{"formula": "SrZrPI", "sg": "R3m, rhombohedral", "case": "(11-20) surface plane, 4.0 Å thick film", "xc": "DFT-r2SCAN", "average nearest-neighbor distance [Å]": 2.731, "separation of the film's two opposite outermost atomic planes [Å]": 3.092, "shortest interatomic distance [Å]": 2.529}
{"formula": "CoN2O2I", "sg": "Pnma, orthorhombic", "case": "carbon-on-nitrogen substitution (site 1 of 2), 1/16 substitution", "xc": "DD-RSH-CAM", "remark": "doubtful: the cells may be in different spin or electronic states, so their differences needn't come from the stated change", "calculated widest DOS gap near the Fermi level EF [eV]": 4.671, "calculated E_gap (HOMO-LUMO) [eV]": 4.671, "largest local spin magnetic moment μ_spin [Bohr magnetons]": 2.610}
{"formula": "high-temperature BaSiO3", "xc": "DD-RSH-CAM", "calculated widest DOS gap near the Fermi level EF [eV]": 8.622, "calculated E_gap (HOMO-LUMO) [eV]": 8.622}
{"formula": "LaIr2GeP", "sg": "P4/nmm, tetragonal", "xc": "DFT-r2SCAN", "cell length a [Å]": 4.177, "cell length c [Å]": 10.12, "theoretical density [g/cm³]": 11.80, "average nearest-neighbor distance [Å]": 2.558, "shortest interatomic distance [Å]": 2.317}
{"formula": "CaPd6Cu6", "sg": "C2/m, monoclinic", "case": "neutral palladium vacancy (site 1 of 3), cell size N_atoms = 26", "xc": "DFT-r2SCAN", "average outward displacement of the defect's nearest neighbors [Å]": -0.021, "greatest distance moved by any host atom [Å]": 0.220}
{"formula": "GdNbO4", "sg": "C2/c", "case": "(010) surface, 11.0 Å film", "xc": "DFT-PBEsol", "ionisation energy [eV]": 7.03}
{"formula": "InNbO4", "sg": "P2/c, monoclinic", "case": "platinum-on-indium substitution, 1/8 substitution", "xc": "MS1", "remark": "doubtful: it includes the strain energy of another functional's geometry", "substitutional energy [eV]": 4.71}
{"formula": "WPt2", "sg": "Immm, orthorhombic", "case": "bismuth-on-tungsten substitution, 1/9 substitution", "xc": "DFT (LDA)", "density of states N(E) averaged over approximately EF ± 0.4 eV [states/eV per atom]": 0.543}
{"formula": "HgZn3S4", "sg": "Amm2", "xc": "vdW-DF3-opt1", "volume [A^3/atom]": 20.8}
{"formula": "Sc4RuZn", "sg": "P4/mmm, tetragonal", "xc": "DFT-PBEsol", "volume [A^3/atom]": 19.6}
{"formula": "A15 Cr3Ir", "case": "cadmium-on-iridium substitution, 1/8 substitution", "xc": "DFT-r2SCAN", "density of states N(E) averaged over approximately EF ± 0.4 eV [states/eV per atom]": 1.228}
{"formula": "β-InSe", "sg": "P63/mmc, hexagonal", "case": "silicon-on-indium substitution, 1/16 substitution", "xc": "DFT (LDA)", "remark": "doubtful: it includes the strain energy of another functional's geometry", "substitutional energy [eV]": 1.50}
{"formula": "LuScHfO5", "sg": "Cmc21, orthorhombic", "xc": "DSH", "calculated widest DOS gap near the Fermi level EF [eV]": 7.793, "calculated E_gap (HOMO-LUMO) [eV]": 7.793}
{"formula": "In3GaPSb3", "sg": "R3m, rhombohedral", "case": "neutral antimony vacancy (next to 1 Ga and 3 In), relative to the pure elements, supercell of 32 atoms", "xc": "DFT-PBEsol", "formation energy E_f [eV]": 1.78}
{"formula": "La6Cu3Zn10In2Ga9", "sg": "P1, triclinic", "case": "dopant pair: middle", "xc": "DFT-r2SCAN", "remark": "doubtful", "pair interaction energy (negative = attractive) [eV]": 0.196}
{"formula": "scheelite-type BaWO4", "case": "sodium-on-tungsten substitution, 1/8 substitution", "xc": "DFT-r2SCAN", "remark": "doubtful", "substitutional energy [eV]": 14.03}